Calculated properties

Formula & Symmetry & Case & Functional & Result \\
\hline
ordered Ga₀.₇₅Al₁.₂₅O₃ & Cm & temperature: 300, mass of: Ga, mass: 27.0 & Boltzmann equation in PET-MAD, on a structure that the potential relaxed and DFT didn't, with Ga's mass set to 27 & relative coherence contribution to the lattice thermal conductivity at 300 K (BTE, machine-learned potential, mass of one element modified) 2.92 %; Γ_4ph/Γ_total of heat-carrying modes (300 K, MLIP-based BTE, modified mass for one element) 3.8 %; Λ50 at 300 K (phonon BTE, MLIP, mass of one element changed) 39.8 nm; lattice thermal conductivity along the a axis at 300 K from the Boltzmann transport equation using a machine learning interatomic potential, with the mass of one element altered 15.75 W/m-K; κph,b (300 K, BTE with an ML potential, modified mass for one atomic species) 32.88 W/m-K; c-axis κL at 300 K (MLIP, phonon BTE, one element's mass modified) 20.13 W/m-K \\
BaSrMgMoO₆ & F-43m & gap: HSE06, wavelength: 248, period: 100, width: 30, height: 150 & PBEsol with the gap of HSE06, with independent particles & film refractive index at 248 nm 2.56; k_film(248 nm) 1.51 \\
Ti₂Be₃Si & P6₃/mmc & - & DFT-r2SCAN & enthalpy of formation -0.4 eV per atom \\
SrB₂O₄ & P6₃/mcm & - & r2SCAN+rVV10 & frequency of the lowest Γ-point optical mode -71 cm^-1; highest optical phonon frequency for q → 0 including the nonanalytic term 1604 cm^-1 \\